Calculated properties

| Compound | Case | Theory | Remark | Removal energy (at the easiest site found, with any ligands taken from the surface) [eV] |
|---|---|---|---|---|
| initially bare amorphous Al2O3, after adsorbing 7.2 HCl per nm² | removal of one surface atom as AlCl3(g), 1.11 nm² cell | rev-vdW-DF2//r2SCAN+rVV10 | not checked against measurements; a rebuilt layer, which a real surface needn't reach; an upper bound; one patch of a glass that a learned potential made | 4.11 |
| Ge(100)-(2×1), with one H on each dimer atom, after replacing 1.6 H per nm² by Cl | removal of one surface atom as GeCl(g), 1.28 nm² cell | r2SCAN+rVV10 | not checked against measurements; an upper bound | 5.12 |